Computed values

Within DFT-r2SCAN, the MnP-type NiSi (110) twin boundary with Zn in place of Si (1.47 solutes per nm² of boundary) (remark: not checked against measurements) is found to have a segregation energy from the same sort of site in bulk NiSi (negative if bound) (most stable site) of -0.35 eV.